Computed values

r2SCAN on r2SCAN+rVV10 geometries predicts that a free-standing (101) film of 6 cation layers cut from tetragonal (P42/nmc) Hf0.5Zr0.5O2 (indexed on a 3.6 × 3.6 × 5.2 Å cell, Hf and Zr in alternate planes, with 2 H2O taken up on each face, doped with 1 La for Hf and 1 interstitial H per 45 Å² cell, dopants in the middle layers) (remark: not checked against measurements) has a solution energy relative to hexagonal La2O3, H2O and monoclinic HfO2 of -0.105 eV per La.
one-shot HSE06 on r2SCAN+rVV10 orbitals and geometries predicts that a free-standing (101) slab of tetragonal (P42/nmc) ZrO2 with 6 cation layers (indexed on a 3.6 × 3.6 × 5.2 Å cell, with 2 H2O taken up on each face, doped with 1 La for Zr and 1 interstitial H per 45 Å² cell, dopants in the second cation layer) (remark: not checked against measurements) has a solution energy relative to hexagonal La2O3, H2O and monoclinic ZrO2 of -0.391 eV per La.